Simulation summary

formula  case  functional  shortest Ru-C bond to the ligand that leaves, measured in the reactant before dissociation [Å]  longest Ru-C bond length to the leaving ligand in the reactant [Å]  total Wiberg-Mayer bond index to the leaving ligand  Σq_Bader over the atoms of the leaving ligand, reactant state [e]  vertical bond dissociation energy, electronic energy only [kJ mol⁻¹]
gas-phase reaction Ru(PhEt)(cod) → Ru(cod) + PhEt  PhEt: ethylbenzene, cod: 1,5-cyclooctadiene  PBE0-D3(BJ)  2.180  2.260  1.67  -0.15  296